Computed values

We ran PET-OMat-S (machine-learned potential) on LaCuPt4 (Cmmm) and found that its volume is 18.3 Å³ per atom. When Ga4NAs3 (I-42m) is calculated with GFN1-xTB (tight binding), the volume is 20.6 Å³ per atom. When Ti3InO6 (titanium indium oxide) (R3) is calculated with MACE-MPA-0 (machine-learned potential), the volume is 11.3 Å³ per atom. When SrLa2O4 (strontium lanthanum oxide) (Cmcm) is calculated with MACE-MPA-0 (machine-learned potential), the volume is 17.6 Å³ per atom. We ran PET-OMAD-S (machine-learned potential) on TlVC2 (thallium vanadium carbide) (R3m) and found that its volume is 14.2 Å³ per atom. When SnGe (tin germanide) (R-3m) is calculated with GGA-PBEsol, the volume is 28.5 Å³ per atom. When CdZn3O4 (cadmium zinc oxide) (Amm2) is calculated with MACE-MPA-0 (machine-learned potential), the volume is 14.2 Å³ per atom. When B20 CoGe (P213) is calculated with GGA-PBE, the volume is 12.5 Å³ per atom.